Computed values

formula	space group	functional	remark	mixing energy relative to WMo<sub>3</sub>Te<sub>8</sub> and WMo<sub>3</sub>S<sub>8</sub> in the Pmm2 structure [meV/atom]
monoclinic Mo<sub>3</sub>S<sub>2</sub>Te<sub>6</sub>W	Pm	LDA	doubtful: it includes the strain energy of another functional's geometry	30.46